First-principles data

Calculations on ordered Zr0.5Ti0.5N [R-3m] (compare: mixture) with PBEsol against the same mixture yield an energy above the competing phase assemblage at the GGA-PBEsol level of 50 meV per atom.